Computed values

| Compound | Symmetry | Theory | Calculated bandgap energy [eV] |
|---|---|---|---|
| ordered Cd$_{0.25}$Zn$_{0.75}$Te | P-4m2 | DFT-HSE06 | 1.96 |
| K$_{3}$SbSe$_{4}$ (potassium tetraselenoantimonate) | I-43m | DFT-PBE | 1.44 |